Relaxed structures from a DFT study of these cases:
- Ir in place of one Si atom in the top plane of the Si-terminated MnP-type RhSi(011) surface; axes b < a < c
- Ir in place of one Si atom 1.4 Å below the Si-terminated MnP-type RhSi(011) surface; axes b < a < c
- Ir in place of one Si atom 2.6 Å below the Si-terminated MnP-type RhSi(011) surface; axes b < a < c
- Ir in place of one Si atom 4.2 Å below the Si-terminated MnP-type RhSi(011) surface; axes b < a < c

They can include metastable forms, forms that only their symmetry keeps from distorting, and reference structures, such as a clean host or a free molecule. Many lattices were held, and may come from another functional. Learned potentials proposed many of the starting structures, and made any amorphous part.

A slab (1 Ir, 32 Rh and 31 Si atoms), relaxed in rev-vdW-DF2 with the first 20 atoms held:
64
Lattice="9.0261 0 0 -2.1576 8.7645 0 0 0 23.6" pbc="T T F"
Si 0.008 1.305 5.5
Si 6.682 4.062 5.5
Si 3.442 5.688 5.5
Si 1.09 8.444 5.5
Rh -0.078 3.615 6.226
Rh 4.418 3.594 6.226
Rh -1.174 7.976 6.226
Rh 3.356 7.998 6.226
Rh 2.271 1.739 6.491
Rh 6.801 1.761 6.491
Rh 1.209 6.143 6.491
Rh 5.705 6.121 6.491
Si 4.537 1.292 7.217
Si 2.185 4.05 7.217
Si -1.054 5.675 7.217
Si 5.619 8.432 7.217
Si 1.077 0.468 8.293
Si 7.751 3.225 8.293
Si 4.511 4.85 8.293
Si 2.159 7.607 8.293
Rh -0.102 7.121 9.042
Rh 4.463 7.151 9.043
Rh 5.502 2.736 9.059
Rh 1.02 2.767 9.062
Rh 3.346 0.875 9.27
Rh 7.899 0.924 9.283
Rh 2.305 5.308 9.268
Rh 6.786 5.258 9.299
Si 5.64 0.445 9.98
Si 3.262 3.189 9.997
Si 0.042 4.822 9.993
Si 6.7 7.58 10.025
Si -0.2 2.372 11.112
Si 5.59 4.016 11.107
Si 3.248 6.762 11.09
Si -0.013 8.393 11.102
Rh 2.06 1.939 11.842
Rh 6.554 1.911 11.823
Rh 0.964 6.291 11.771
Rh 5.498 6.323 11.848
Rh 4.415 0.043 11.977
Rh 7.843 4.43 12.03
Rh 3.351 4.479 12.033
Rh 8.965 0.079 12.071
Si 4.323 2.343 12.755
Si 1.115 4.02 12.784
Si -1.245 6.73 12.796
Si 4.515 8.387 12.803
Si 1.267 7.418 13.911
Si 0.979 1.484 14.028
Si 6.708 3.134 13.961
Si 4.371 5.774 13.969
Rh 3.368 0.962 14.498
Rh 7.686 0.967 14.587
Rh 6.711 5.451 14.585
Rh -0.119 3.602 14.717
Rh 2.107 5.221 14.659
Rh 4.435 3.488 14.798
Rh -1.009 7.934 14.811
Rh 3.443 7.871 14.849
Si 5.718 7.459 15.308
Si 5.49 1.434 15.438
Si -0.083 5.854 15.445
Ir 2.059 2.794 15.706

A slab (1 Ir, 32 Rh and 31 Si atoms), relaxed in rev-vdW-DF2 with the first 20 atoms held:
64
Lattice="9.0261 0 0 -2.1576 8.7645 0 0 0 23.6" pbc="T T F"
Si 0.008 1.305 5.5
Si 6.682 4.062 5.5
Si 3.442 5.688 5.5
Si 1.09 8.444 5.5
Rh -0.078 3.615 6.226
Rh 4.418 3.594 6.226
Rh -1.174 7.976 6.226
Rh 3.356 7.998 6.226
Rh 2.271 1.739 6.491
Rh 6.801 1.761 6.491
Rh 1.209 6.143 6.491
Rh 5.705 6.121 6.491
Si 4.537 1.292 7.217
Si 2.185 4.05 7.217
Si -1.054 5.675 7.217
Si 5.619 8.432 7.217
Si 1.077 0.468 8.293
Si 7.751 3.225 8.293
Si 4.511 4.85 8.293
Si 2.159 7.607 8.293
Rh -0.11 7.136 9.043
Rh 5.497 2.741 9.053
Rh 1.027 2.766 9.062
Rh 4.465 7.15 9.06
Rh 3.349 0.877 9.266
Rh 7.905 0.923 9.275
Rh 2.32 5.306 9.266
Rh 6.78 5.263 9.29
Si 0.054 4.822 9.946
Si 5.642 0.436 9.974
Si 3.274 3.176 9.98
Si 6.682 7.578 10.071
Si -0.136 2.368 11.143
Si 5.577 4.004 11.122
Si 3.293 6.752 11.123
Si -0.006 8.453 11.097
Rh 0.955 6.333 11.692
Rh 6.597 1.89 11.778
Rh 2.124 1.96 11.799
Rh 5.53 6.306 11.935
Rh 4.457 0.053 12.021
Rh 7.851 4.438 11.955
Rh 3.34 4.486 11.98
Rh -0.018 0.085 12.129
Si -1.222 6.724 12.808
Si 4.419 2.314 12.895
Si 4.545 8.36 12.89
Si 0.982 4.352 13.006
Si 1.404 7.398 13.819
Si 7.045 2.921 13.857
Si 1.185 1.309 14.172
Si 4.257 5.373 14.16
Ir 2.571 3.236 14.317
Rh 6.797 5.286 14.517
Rh 3.595 0.809 14.735
Rh 7.89 0.759 14.727
Rh -0.792 7.722 14.895
Rh -0.005 3.438 14.985
Rh 3.617 7.626 14.969
Rh 5.062 3.189 15.051
Rh 1.799 5.585 15.156
Si 5.88 7.247 15.226
Si 5.741 1.09 15.668
Si -0.381 5.56 15.881

A slab (1 Ir, 32 Rh and 31 Si atoms), relaxed in rev-vdW-DF2 with the first 20 atoms held:
64
Lattice="9.0261 0 0 -2.1576 8.7645 0 0 0 23.6" pbc="T T F"
Si 0.008 1.305 5.5
Si 6.682 4.062 5.5
Si 3.442 5.688 5.5
Si 1.09 8.444 5.5
Rh -0.078 3.615 6.226
Rh 4.418 3.594 6.226
Rh -1.174 7.976 6.226
Rh 3.356 7.998 6.226
Rh 2.271 1.739 6.491
Rh 6.801 1.761 6.491
Rh 1.209 6.143 6.491
Rh 5.705 6.121 6.491
Si 4.537 1.292 7.217
Si 2.185 4.05 7.217
Si -1.054 5.675 7.217
Si 5.619 8.432 7.217
Si 1.077 0.468 8.293
Si 7.751 3.225 8.293
Si 4.511 4.85 8.293
Si 2.159 7.607 8.293
Rh 1.005 2.785 9.026
Rh -0.095 7.11 9.037
Rh 5.505 2.729 9.06
Rh 4.441 7.149 9.069
Rh 3.349 0.876 9.241
Rh 7.882 0.918 9.27
Rh 6.783 5.247 9.284
Rh 2.3 5.313 9.274
Si 5.604 0.44 10.043
Si 3.303 3.216 9.971
Si 0.046 4.84 10.024
Si 6.697 7.55 9.972
Si -0.223 2.381 11.089
Si 5.616 3.973 11.137
Si 3.26 6.73 11.139
Si 0.047 8.348 11.096
Rh 2.085 1.956 11.605
Rh 5.536 6.3 11.844
Rh 8.973 0.086 11.931
Rh 6.57 1.877 11.859
Rh 0.994 6.276 11.874
Rh 4.421 0.028 12.134
Rh 3.394 4.419 12.06
Rh 7.893 4.413 12.066
Si 4.591 8.348 12.839
Si 4.289 2.29 12.912
Si 1.143 3.95 12.863
Si -1.229 6.782 12.86
Ir 1.275 1.449 13.938
Si 6.861 3.053 13.968
Si 4.485 5.689 13.997
Si 1.369 7.392 14.036
Rh 7.873 0.86 14.64
Rh 6.837 5.371 14.618
Rh 2.23 5.217 14.676
Rh 3.561 0.856 14.902
Rh 4.672 3.444 14.93
Rh -0.003 3.488 14.881
Rh 3.608 7.798 14.895
Rh -0.885 7.832 14.982
Si 2.372 2.949 15.351
Si 5.835 7.342 15.374
Si 5.729 1.359 15.488
Si 0.042 5.735 15.456

A slab (1 Ir, 32 Rh and 31 Si atoms), relaxed in rev-vdW-DF2 with the first 20 atoms held:
64
Lattice="9.0261 0 0 -2.1576 8.7645 0 0 0 23.6" pbc="T T F"
Si 0.008 1.305 5.5
Si 6.682 4.062 5.5
Si 3.442 5.688 5.5
Si 1.09 8.444 5.5
Rh -0.078 3.615 6.226
Rh 4.418 3.594 6.226
Rh -1.174 7.976 6.226
Rh 3.356 7.998 6.226
Rh 2.271 1.739 6.491
Rh 6.801 1.761 6.491
Rh 1.209 6.143 6.491
Rh 5.705 6.121 6.491
Si 4.537 1.292 7.217
Si 2.185 4.05 7.217
Si -1.054 5.675 7.217
Si 5.619 8.432 7.217
Si 1.077 0.468 8.293
Si 7.751 3.225 8.293
Si 4.511 4.85 8.293
Si 2.159 7.607 8.293
Rh 1.002 2.779 9.04
Rh 5.506 2.739 9.062
Rh -0.09 7.103 9.052
Rh 4.455 7.145 9.074
Rh 3.355 0.875 9.243
Rh 7.885 0.926 9.276
Rh 2.305 5.304 9.296
Rh 6.788 5.251 9.289
Si 5.628 0.464 10.036
Si 3.282 3.19 9.977
Si 0.028 4.816 10.029
Si 6.692 7.564 9.981
Si -0.198 2.329 11.095
Si 5.606 4.004 11.126
Si 3.238 6.799 11.115
Si 0.022 8.388 11.073
Rh 2.144 1.924 11.663
Rh 0.946 6.292 11.828
Rh 5.489 6.327 11.847
Rh 6.556 1.902 11.894
Rh 8.964 0.043 11.99
Rh 3.372 4.509 12.019
Rh 4.427 0.037 12.07
Rh 7.843 4.379 12.092
Si -1.29 6.716 12.747
Si 4.295 2.365 12.769
Si 1.191 4.068 12.764
Si 4.575 8.469 12.945
Ir 0.156 2.161 13.6
Si 0.999 7.609 13.909
Si 4.18 5.856 13.962
Si 6.858 3.199 14.197
Rh 3.012 1.154 14.428
Rh 6.533 5.549 14.486
Rh 1.852 5.399 14.56
Rh -1.308 8.146 14.612
Rh 4.317 3.593 14.747
Rh 3.212 7.902 14.802
Rh 7.389 0.945 15.056
Si 1.799 3.059 15.165
Si 5.15 1.471 15.352
Si -0.317 6.168 15.503
Si 5.511 7.433 15.494
Rh -0.357 3.911 15.645

A slab (1 Ir, 32 Rh and 31 Si atoms), relaxed in rev-vdW-DF2 with the first 20 atoms held:
64
Lattice="9.0261 0 0 -2.1576 8.7645 0 0 0 23.6" pbc="T T F"
Si 0.008 1.305 5.5
Si 6.682 4.062 5.5
Si 3.442 5.688 5.5
Si 1.09 8.444 5.5
Rh -0.078 3.615 6.226
Rh 4.418 3.594 6.226
Rh -1.174 7.976 6.226
Rh 3.356 7.998 6.226
Rh 2.271 1.739 6.491
Rh 6.801 1.761 6.491
Rh 1.209 6.143 6.491
Rh 5.705 6.121 6.491
Si 4.537 1.292 7.217
Si 2.185 4.05 7.217
Si -1.054 5.675 7.217
Si 5.619 8.432 7.217
Si 1.077 0.468 8.293
Si 7.751 3.225 8.293
Si 4.511 4.85 8.293
Si 2.159 7.607 8.293
Rh 1.022 2.78 9.019
Rh 5.491 2.746 9.09
Rh -0.083 7.117 9.07
Rh 4.457 7.145 9.071
Rh 7.904 0.923 9.23
Rh 3.347 0.891 9.292
Rh 6.781 5.244 9.287
Rh 2.303 5.31 9.27
Si 5.632 0.436 9.957
Si 3.272 3.198 10.026
Si 0.042 4.835 9.986
Si 6.704 7.568 10.007
Si -0.15 2.367 11.057
Si 3.218 6.764 11.102
Si 0.013 8.414 11.11
Si 5.538 3.934 11.235
Rh 6.683 1.792 11.676
Rh 2.061 1.999 11.808
Rh 0.947 6.31 11.836
Rh 5.487 6.311 11.837
Rh 4.433 0.051 12.035
Rh 8.997 0.066 12.036
Rh 7.837 4.424 12.001
Rh 3.278 4.54 12.025
Si 1.061 4.008 12.792
Si -1.275 6.738 12.78
Si 4.565 8.366 12.759
Ir 4.533 2.461 13.011
Si 0.921 1.492 13.95
Si 6.649 3.214 13.872
Si 4.267 5.781 13.999
Si 1.117 7.612 13.973
Rh 7.635 1.02 14.481
Rh 1.986 5.403 14.533
Rh 6.624 5.496 14.536
Rh 3.349 7.984 14.74
Rh 3.135 1.129 14.834
Rh -0.131 3.581 14.761
Rh -1.146 7.991 14.803
Si 5.422 1.583 15.268
Rh 4.328 3.741 15.276
Si 5.601 7.524 15.297
Si -0.194 5.895 15.352
Si 2.097 3.161 15.48

A slab (1 Ir, 32 Rh and 31 Si atoms), relaxed in rev-vdW-DF2 with the first 20 atoms held:
64
Lattice="9.0261 0 0 -2.1576 8.7645 0 0 0 23.6" pbc="T T F"
Si 0.008 1.305 5.5
Si 6.682 4.062 5.5
Si 3.442 5.688 5.5
Si 1.09 8.444 5.5
Rh -0.078 3.615 6.226
Rh 4.418 3.594 6.226
Rh -1.174 7.976 6.226
Rh 3.356 7.998 6.226
Rh 2.271 1.739 6.491
Rh 6.801 1.761 6.491
Rh 1.209 6.143 6.491
Rh 5.705 6.121 6.491
Si 4.537 1.292 7.217
Si 2.185 4.05 7.217
Si -1.054 5.675 7.217
Si 5.619 8.432 7.217
Si 1.077 0.468 8.293
Si 7.751 3.225 8.293
Si 4.511 4.85 8.293
Si 2.159 7.607 8.293
Rh 5.5 2.704 8.88
Rh 1.018 2.775 9.089
Rh -0.106 7.116 9.057
Rh 4.449 7.154 9.08
Rh 6.756 5.243 9.192
Rh 3.336 0.885 9.298
Rh 7.904 0.92 9.294
Rh 2.315 5.28 9.313
Si 5.644 0.5 10.021
Si -0.004 4.826 10.015
Si 6.679 7.538 10.032
Si 3.291 3.192 10.117
Si -0.209 2.37 11.111
Si 3.153 6.798 11.092
Si -0.053 8.433 11.104
Ir 5.374 3.874 11.161
Rh 0.863 6.325 11.775
Rh 6.67 1.771 11.917
Rh 2.013 1.975 11.882
Rh 5.399 6.366 11.891
Rh 4.365 0.056 12.011
Rh 8.933 0.059 12.06
Rh 7.828 4.394 12.072
Rh 3.124 4.643 12.195
Si 4.307 2.373 12.661
Si -1.304 6.738 12.798
Si 0.992 4.057 12.928
Si 4.471 8.362 12.857
Si 0.88 1.426 14.005
Si 6.787 3.14 13.979
Si 4.291 5.842 14.046
Si 1.159 7.464 13.958
Rh 3.242 1.059 14.489
Rh 7.656 0.938 14.635
Rh 6.661 5.453 14.568
Rh 4.486 3.556 14.672
Rh 2.058 5.322 14.793
Rh -1.109 7.932 14.823
Rh -0.053 3.507 14.941
Rh 3.357 7.907 14.883
Si 5.443 1.476 15.302
Si 2.253 3.028 15.385
Si -0.15 5.846 15.406
Si 5.658 7.464 15.4
